| crystal | symmetry | method | result |
|---|---|---|---|
| Mn₄CoIrSi₂ | No. 115 | r²SCAN | electric field gradient (EFG) Vzz at iridium nuclei -5.84 ×10²¹ V/m²; η of the EFG at Ir 0.00 |
| Ca₈Au₂In | No. 12 | r²SCAN | electric field gradient (EFG) Vzz at gold nuclei -5.54 ×10²¹ V/m²; η of the EFG at Au 0.46; Au NQCC (absolute value) 73.3 MHz; Au NQR frequency ν_NQR (highest line) 37.9 MHz |
| Pd₃AuSn | No. 15 | r²SCAN | electric field gradient (EFG) Vzz at gold nuclei 7.86 ×10²¹ V/m²; η of the EFG at Au 0.84; Au NQCC (absolute value) 104 MHz; Au NQR frequency ν_NQR (highest line) 57.8 MHz |
| Cs₂Pa₃IrO₁₂ | No. 12 | r²SCAN | electric field gradient (EFG) Vzz at iridium nuclei -14.8 ×10²¹ V/m²; η of the EFG at Ir 0.05; Ir NQCC (absolute value) 291 MHz; Ir NQR frequency ν_NQR (highest line) 146 MHz |
| Ti₄Ru₃Ir | No. 47 | r²SCAN | electric field gradient (EFG) Vzz at iridium nuclei 11.6 ×10²¹ V/m²; η of the EFG at Ir 0.12; Ir NQCC (absolute value) 228 MHz; Ir NQR frequency ν_NQR (highest line) 114 MHz |
| FrCeAuTe₃ | No. 63 | r²SCAN+rVV10 | electric field gradient (EFG) Vzz at gold nuclei -5.05 ×10²¹ V/m²; η of the EFG at Au 0.18; Au NQCC (absolute value) 66.8 MHz; Au NQR frequency ν_NQR (highest line) 33.6 MHz |
| Rb₃MgHg₂Cl₉ | No. 164 | r²SCAN+rVV10 | electric field gradient (EFG) Vzz at mercury nuclei -0.49 ×10²¹ V/m²; η of the EFG at Hg 0.00 |
| AmPt | No. 63 | r²SCAN | electric field gradient (EFG) Vzz at platinum nuclei 15.8 ×10²¹ V/m²; η of the EFG at Pt 0.01 |
| BaSr₃Zn | No. 221 | r²SCAN | electric field gradient (EFG) Vzz at barium nuclei 0.00 ×10²¹ V/m²; electric field gradient (EFG) Vzz at strontium nuclei -6.86 ×10²¹ V/m²; η of the EFG at Sr 0.00; Sr NQCC (absolute value) 50.6 MHz; Sr NQR frequency ν_NQR (highest line) 8.44 MHz; electric field gradient (EFG) Vzz at zinc nuclei 0.00 ×10²¹ V/m² |
| Rb2MgCrF6 | I4/mmm | r²SCAN+U | electric field gradient (EFG) Vzz at rubidium nuclei 1.45 ×10²¹ V/m²; Rb NQCC (absolute value) 4.69 MHz; Rb NQR frequency ν_NQR (highest line) 2.34 MHz; electric field gradient (EFG) Vzz at magnesium nuclei -1.48 ×10²¹ V/m² |
| NiRhPdPt | No. 119 | r²SCAN | electric field gradient (EFG) Vzz at palladium nuclei 0.72 ×10²¹ V/m²; Pd NQCC (absolute value) 11.5 MHz; Pd NQR frequency ν_NQR (highest line) 3.46 MHz; electric field gradient (EFG) Vzz at platinum nuclei -0.71 ×10²¹ V/m²; η of the EFG at Pt 0.00 |
| SrNiIrSn₂ | No. 119 | r²SCAN | electric field gradient (EFG) Vzz at iridium nuclei -8.76 ×10²¹ V/m²; η of the EFG at Ir 0.00; Ir NQCC (absolute value) 173 MHz; Ir NQR frequency ν_NQR (highest line) 86.5 MHz |